Simulation summary

| formula | system | method | remark | result |
|---|---|---|---|---|
| non-crystalline In–Ga–Zn oxide with [In]:[Ga]:[Zn] = 5:1:3 | In atom (neighbours O at 2.15, 2.15, 2.23, 2.24 and 2.32 Å; nearest metal Ga at 2.98 Å; 2.12 Å from the defect) with the most spin in its sphere at an O vacancy (charge +1; the missing O was bonded to 2 In and 2 Zn; nearest metals Zn at 1.7 Å, In at 2.1 Å, In at 2.2 Å, Zn at 2.9 Å and Zn at 3.4 Å) | LAK on r2SCAN geometries | not checked against measurements; a learned potential made the glass; the structure isn't a minimum in HSE06; it may ionize in a larger cell; the isotropic part lacks core polarization; this form is never the stable one in HSE06 | isotropic part of the ¹¹⁵In hyperfine tensor 1370 MHz; weakest principal hyperfine coupling to the indium-115 nucleus 1319 MHz; ¹¹⁵In A-tensor principal value (middle by absolute value) 1325 MHz; principal value of A(¹¹⁵In) with the largest magnitude 1466 MHz |
| OC(O)CC(O)CO* on Cu(111) | - | rev-vdW-DF2 | some starts fell apart, so it may be short-lived | net Bader charge of the adsorbate -1.20 e; Δφ on adsorption at 0.9 nm² per adsorbate 1.47 eV; highest harmonic wavenumber of the adsorbate 1771 1/cm |
| Si(CH3)(OC(CH3)(CHC(CH3)(O)))* on Ru(0001) | - | rev-vdW-DF2 | - | net Bader charge of the adsorbate -0.32 e; Δφ on adsorption at 1.02 nm² per adsorbate -0.94 eV; highest harmonic wavenumber of the adsorbate 3036 1/cm |
| non-crystalline In–Ga–Zn oxide with [In]:[Ga]:[Zn] = 2:1:2 | O atom (neighbours Ga at 1.84 Å (which has 5 O), Ga at 1.85 Å (4 O), Zn at 2.12 Å (5 O), Zn at 2.29 Å (5 O)), quenched structure 4, no defects, broadening of 1 eV, energy axis shifted so the ZnO peak matches experiment | r2SCAN with half a core hole | such values missed their lab check; a learned potential made the glass | leading-edge position of the O K-edge XAS at σ_abs = 0.25 Mb 533.09 eV; O K-edge XAS centroid (528–548 eV) 539.14 eV; O K-edge NEXAFS peak position (1st of 2) 535.6 eV; hν at the 2nd of 2 O K-edge absorption maxima 538.0 eV |
| amorphous In-Ga-Zn oxide (In:Ga:Zn = 3:2:1) | O atom (bonded to 3 In and 1 Ga; 3.91 Å from the defect) at an O vacancy holding one H (charge -1; as H on metal; the missing O was bonded to 3 In and 1 Ga; nearest metals Ga at 2.0 Å, In at 2.3 Å, In at 2.3 Å, In at 2.8 Å and Zn at 3.5 Å) | r2SCAN meta-GGA | not checked against measurements; a learned potential made the glass; it may ionize in a larger cell; metals trap two of the electrons, and in HSE06 such forms are almost never as stable as charge +1; includes a lasting rearrangement of the glass; without the cell's charged background, about 0.2 eV higher per unit of positive charge; with the core hole its sign may differ | initial-state O 1s core-level shift (CLS) from the mean O binding energy in the defect-free film 0.28 eV; O 1s binding energy shift in the initial-state approximation, relative to the same atom without the defect 0.09 eV |
| CoAl(110) (Al/Co termination) with a cyclopentadienyl adlayer | 0.91 nm² of surface per periodic cell | rev-vdW-DF2 | at best metastable in rev-vdW-DF2; a forced packing, past saturation | work function Φ at 5.5 nm⁻² 4.06 eV; average QTAIM (Bader) charge per adsorbate at 5.5 nm⁻² -0.57 e |
| amorphous SiO2 with 4.1 OH per nm² | dimethylbis(methylcyclopentadienyl)hafnium adsorbed on a full inhibitor layer of (dimethylamino)trimethylsilane (bound by SiMe3(NMe2) + H* → SiC3H9* + C2H7N; 2.8 per nm²), less one molecule per cell,, 1.45 nm² cell | HSE06-D3(BJ)//r2SCAN+rVV10 | not checked against measurements; one patch of a glass that a learned potential made; the slab has a lower form | ΔE_ads for the molecularly adsorbed state (negative = stable) -0.96 eV |
| gas-phase dissociative ionization e⁻ + Ga(MeCp)Me → GaMe + MeCp⁺ + 2 e⁻ | - | r2SCAN-D4//ωB97X-D3(BJ) | not checked against measurements; a ground state's spin is unsure | 0 K thermochemical threshold energy 9.11 eV |